- AuGaSeTe (R3m), (11-20) surface, 4.3 Å film: PBEsol ionisation energy 5.46 eV
- monoclinic Na2LiCo3O6 (C2/m), (100) facet, t_film = 18.9 Å: PBE ionisation energy 3.13 eV
- wolframite-type magnesium tungsten oxide (P2/c), (001) facet, t_film = 7.4 Å: PBEsol ionisation energy 6.92 eV
- monoclinic antimony(III) sulfide (C2/m), 2D form, thickness 1 layer: LDA ionisation energy 6.22 eV
- trigonal GaAlP2 (P3m1), (11-20) facet, t_film = 9.6 Å: rSCAN ionisation energy 5.94 eV
- monoclinic HfSnO4 (C2/m), (100) facet, t_film = 5.3 Å: r2SCAN ionisation energy 6.24 eV
- c-boron nitride, (110) facet, t_film = 6.4 Å: PBEsol ionisation energy 6.57 eV
- monoclinic Hg3ZnSe2Te2 (Cm), (010) facet, t_film = 4.4 Å: WC ionisation energy 5.26 eV